At the MACE-MPA-0 (machine-learned potential) level, tetragonal Al2SrZn2 (space group P4/mmm) shows a bulk modulus of 53 GPa.
According to DFT-PBEsol, orthorhombic Mg4SSeTe2 (space group Amm2) has an electron effective mass of 0.22 m_e.
According to DFT-PBEsol, monoclinic Hg2Mg2S5Zn (space group Cm) has a theoretical band gap of 1.10 eV.
At the hybrid DFT (HSE06) level, orthorhombic CaMg2Te3 (space group Immm) shows a theoretical band gap of 1.65 eV.
According to DFT (r2SCAN), K2AgF3 (space group Immm) has a volume of 17.3 Å³/atom.
At the hybrid DFT (HSE06) level, monoclinic Pb5Se7 (space group C2/m) shows a density of states within about 0.4 eV of the Fermi level of 0.313 states/eV per atom.
According to r2SCAN+SOC, rhombohedral Ga3In2N4Sb (space group R3m) has a volume of 16.6 Å³/atom.
According to r2SCAN+D3(BJ)-ATM+SOC, Ag2ZnSiS4 (space group I-42m) has a volume of 20.5 Å³/atom.
At the SevenNet-0 (machine-learned potential) level, orthorhombic C3HfNbTa (space group Imm2) (-0.5% strain applied along the [100] axis) shows an energy relative to the unstrained cell of 0.280 meV/atom and a uniaxial stress, positive in tension of -1.538 GPa.
At the DFT-PBEsol level, tetragonal Cd2O5Zn3 (space group I-4m2) shows a lowest optical phonon at the zone centre (negative if imaginary) of 47.57 cm⁻¹, a mean lattice thermal conductivity at 300 K of 13.29 W/(m K), a lattice thermal conductivity across the c axis at 300 K of 16.47 W/(m K) and a mean lattice thermal conductivity at 300 K with a single isotope of each element of 14.00 W/(m K).
According to DFT (LDA), orthorhombic Al3Ru (space group Pmmn) (using the AgAl3 cell parameters) has a density of states within about 0.2 eV of the Fermi level of 0.623 states/eV per atom.
At the DFT (r2SCAN) level, GaAl4P5 (space group I-4) (-1.6% biaxial strain in the (001) plane) shows an energy relative to the unstrained cell of 4.841 meV/atom and a mean in-plane stress, positive in tension of -2.381 GPa.
According to MACE-MPA-0 (machine-learned potential), cubic BiIn4Sb3 (space group P-43m) (+0.8% strain applied along the [001] axis) has a volume of 37.0 Å³/atom.
According to DFT (r2SCAN), tetragonal GaOTi (space group P4/nmm) has a density of states within about 0.2 eV of the Fermi level of 0.444 states/eV per atom.
According to DFT (r2SCAN), tetragonal Ag2BePbS4 (space group I-4) has a volume of 21.9 Å³/atom.
At the BEEF-vdW level, tetragonal NbRu5Si4 (space group P4/mmm) shows a theoretical band gap of 0.00 eV.
At the SevenNet-l3i5+D3(BJ) (machine-learned potential) level, AlNbO4 (space group P2/c) shows an elastic Debye temperature of 599.8 K.
At the hybrid DFT (HSE06) level, tetragonal AlCaMgZn2 (space group I-4m2) shows a density of states within about 0.2 eV of the Fermi level of 0.384 states/eV per atom.
At the DFT (LDA) level, tetragonal MgZnZr (space group P4/nmm) ((001) in-plane biaxial strain of +1.2%) shows a volume of 18.9 Å³/atom.
At the DFT (LDA) level, cubic CMg2 (space group Fm-3m) ((110) in-plane biaxial strain of +0.75%) shows a theoretical band gap of 0.73 eV.
At the DFT-PBEsol level, cubic AlCuNiW (space group F-43m) shows a density of states within about 0.2 eV of the Fermi level of 1.022 states/eV per atom, a mean Fermi velocity of 2.657 10⁵ m/s, a shear modulus (Hill average) of 40.86 GPa, a Young's modulus (Hill average) of 115.2 GPa, an elastic constant C11 of 224.3 GPa and an elastic constant C12 of 204.2 GPa.
According to DFT-PBEsol, trigonal AlN3ScY (space group P3m1) has a shear modulus (Hill average) of 122.8 GPa, a Young's modulus (Hill average) of 306.5 GPa, an elastic constant C11 of 372.0 GPa, an elastic constant C12 of 131.2 GPa and an elastic constant C13 of 97.93 GPa.
At the DFT-PBEsol level, InGa3Al2As6 (space group Pmm2) (remark: without LO-TO splitting) shows a highest zone-center phonon of 365 cm-1.
According to optB86b-vdW, tetragonal CuSiSn2Sr (space group I4mm) has a formation energy of -0.32 eV/atom.